| crystal | symmetry | system | method | remark | result |
|---|---|---|---|---|---|
| diamond cubic silicon | Fd-3m | indium–indium defect pair (In_Si–In_Si), most stable configuration of each charge state | DFT (r2SCAN) | - | minimum principal component of the elastic dipole tensor for q = 0 (positive = expansive) 3.1 eV; intermediate eigenvalue of the elastic dipole tensor in charge state 0 (positive for lattice expansion) 19.0 eV; P1 in the 0 charge state (elastic dipole principal values ordered P1 ≥ P2 ≥ P3, positive for dilatation of the crystal) 19.0 eV |
| α-gallium nitride | - | zinc–vacancy defect pair (Zn_Ga–V_N), most stable configuration of each charge state | hybrid DFT (HSE06) | not checked against measurements | minimum principal component of the elastic dipole tensor for q = 0 (positive = expansive) -1.7 eV; intermediate eigenvalue of the elastic dipole tensor in charge state 0 (positive for lattice expansion) -1.7 eV; P1 in the 0 charge state (elastic dipole principal values ordered P1 ≥ P2 ≥ P3, positive for dilatation of the crystal) -0.5 eV |
| initially bare Mo(110), then modified (added H: 7.2 per nm²) | - | recoil ejection of Mo from the surface, kick along the outward normal to the Mo atom, which has 10 Mo-Mo and 2 Mo-H bonds to the surface and lies 1.11 Å below the highest atom, 0.84 nm² cell at 0 K | r2SCAN molecular dynamics | not checked against measurements | estimated outward translational energy of the desorbed Mo atom after a recoil of 8.211 eV 0.28 eV; estimated outward translational energy of the desorbed Mo atom after a recoil of 10.94 eV 3.10 eV |
| (0001)-oriented α-quartz (SiO2) with 9.7 × 10¹⁴ geminal surface hydroxyls per cm² | - | etch step (*O)2SiF2 + HCl(g) + H2O(g) → (*O)SiClF2 + *OH + H2O(g) (HCl breaking the Si-O back bond, with H2O as the proton's relay), A_cell = 1.44 nm² | transition-state theory on rev-vdW-DF2//r2SCAN+rVV10 | r2SCAN+rVV10 missed its lab check on barriers; a higher saddle may lie on the way; a proton is already shared or passed in the adsorbed state; the products lie above the transition state; the saddle covers only a later part of the step | decadic logarithm of the barrier-crossing rate constant in s⁻¹ from the adsorbed state at 25 °C -16.9; decadic logarithm of the barrier-crossing rate constant in s⁻¹ from the adsorbed state at 250 °C -4.5; decadic logarithm of the barrier-crossing rate constant in s⁻¹ from the adsorbed state at 600 °C 2.2 |
| Zn interstitial in a-WO3 | - | charge state +2, EF at midgap, averaged over the lowest-energy site of each cell | DD-PBE0 on r2SCAN geometries | not checked against measurements; a learned potential made the glass; the glass settled further in some cells | E_sol (ref. free Zn atom) -6.31 eV |
| non-crystalline HfO2 layer over a non-crystalline InGa3Zn2O8 underlayer | - | interstitial H (charge +1; 5.7 Å into the amorphous HfO2 from the interface; nearest its centre are H at 0.0 Å, O at 1.0 Å and O at 1.8 Å) in a stack | PBEsol on HSE06 geometries | atoms' shifts narrowly missed their lab check; one small model of the interface; includes a wider rearrangement of the stack | defect-induced O 1s core-level binding-energy shift without final-state effects, for an individual atom 1.0 Å from the defect centre 0.78 eV; defect-induced O 1s core-level binding-energy shift without final-state effects, for an individual atom 1.8 Å from the defect centre 0.30 eV; defect-induced O 1s core-level binding-energy shift without final-state effects, for an individual atom 2.4 Å from the defect centre 0.01 eV; defect-induced Hf 4f core-level binding-energy shift without final-state effects, for an individual atom 2.4 Å from the defect centre 0.05 eV; defect-induced O 1s core-level binding-energy shift without final-state effects, for an individual atom 2.5 Å from the defect centre 0.20 eV; defect-induced Hf 4f core-level binding-energy shift without final-state effects, for an individual atom 2.6 Å from the defect centre 0.27 eV |
| COOH adsorbed on Ru(0001) precovered with p-cymene at 0.6 molecules per nm² | - | 1.59 nm² cell, cymene: p-cymene | rev-vdW-DF2 | this method missed its lab check on clean surfaces; the clean surface's cell may differ in width | shift in adsorption energy vs. the clean surface (positive if weaker) -0.13 eV |
| vanadium disilicide (VSi2) | P6_222 | free-standing (0001) slab, 2.32 nm thick,, 11-atomic-layer film with current flowing along [11-20] at 300 K | DFT (r2SCAN) | not checked against measurements; magnetic here, unlike the bulk, perhaps spuriously | conductance per unit width in the ballistic limit (Fermi energy shifted by -0.2 eV) 8.95 G₀/nm; conductance per unit width in the ballistic limit (Fermi energy shifted by -0.1 eV) 8.40 G₀/nm; conductance per unit width in the ballistic limit (Fermi energy shifted by +0.1 eV) 8.20 G₀/nm; conductance per unit width in the ballistic limit (Fermi energy shifted by +0.2 eV) 8.99 G₀/nm |
| wurtzite aluminum nitride | - | ruthenium substituting for aluminum, charge +2, spin 1/2, about Cs symmetry, nucleus: Ru with 4 N at 1.86 to 1.96 Å, part of the defect and with the most spin | PBEsol on HSE06 geometries | not checked against measurements | e²Qq/h for ¹⁰¹Ru 162 MHz |
| a-InGaO (In:Ga = 1:5) | - | Ga atom (bonded to 5 O at 1.85 to 1.99 Å), sample 8, generated by quenching, no defect introduced | r2SCAN with semicore states | such values missed their lab check; a learned potential made the glass; the sign means little, as η is near 1 | ⁷¹Ga quadrupole coupling C_Q (eQV_zz/h) -19.4 MHz |
| TiSi2 | Fddd | free-standing 0.43 nm diameter [001] nanowire, with a the shortest axis and c the longest, 9 atoms per repeat, as Ti3Si6, 300 K, current along the wire | DFT (r2SCAN) | not checked against measurements; partly reconstructed from the ideal cut; magnetic here, unlike the bulk, perhaps spuriously; another spin state competes | ballistic conductance at E − EF = -0.2 eV 0.481 G₀; ballistic conductance at E − EF = -0.1 eV 0.177 G₀; ballistic conductance at E − EF = +0.1 eV 0.0816 G₀; ballistic conductance at E − EF = +0.2 eV 0.468 G₀ |
| Sr/Hf co-substituted wurtzite GaN with cation-site fractions of 4.17% Sr and 4.17% Hf | - | stress-free, single Ga44Sr2Hf2N48 special quasirandom structure, lowest-barrier path found without constraints for polarization reversal in 48 formula units | DFT (PBEsol) | not checked against measurements | transition-state energy for polarization switching, relative to the initial polar state 97.0 meV per formula unit |
| tantalum (Ta) | P4_2/mnm | interstitial helium (He_i) diffusion | RPBE on rescaled r2SCAN geometries | not checked against measurements | 3D migration energy barrier Em without zero-point correction 0.51 eV; energy barrier to diffusion in 3D with zero-point vibrational energy from r2SCAN 0.53 eV |
| Rh(hfac)(CO)2 adsorbed on Rh(111) precovered with 11.4 Al per nm² | - | 1.57 nm² cell, hfac: hexafluoroacetylacetonate | RPBE//rev-vdW-DF2 | the same calculation in rev-vdW-DF2 missed its lab check on clean surfaces; the surface itself rearranges; it may split as it lands; the layer has a lower arrangement that the search missed; the search may have missed a lower arrangement of the layer; it binds differently on the clean surface | shift in adsorption energy vs. the clean surface (positive if weaker) -2.86 eV |
| reaction AlH3(N(CH3)3)* → AlH3* + N(CH3)3* on Al-terminated RuAl(100) precovered with 1.9 PF3 per nm² | - | slab cell with a surface area of 1.07 nm² | RPBE//rev-vdW-DF2 | only an estimate, as no saddle converged; a reactant or product has no intact minimum | Ea,app (from the gas-phase reactant) -0.62 eV; transition-state destabilization relative to the clean surface, both energies referenced to the gas (positive = less stable) 0.04 eV |
| alpha-quartz GeO2 | P3121 | Al on Ge's site next to Si on Ge's site, charge +1, spin 1, about C1 symmetry, nucleus: O with 1 Si at 1.70 Å and 1 Al at 1.82 Å, 2.87 Å from the atom with the most spin | r2SCAN on HSE06 geometries | in a test radical the isotropic part was over 25% off the all-electron value | Fermi contact hyperfine coupling a_iso of ¹⁷O -37.3 MHz; anisotropic ¹⁷O hyperfine coupling constant b (A∥ = a + 2b) -48.3 MHz |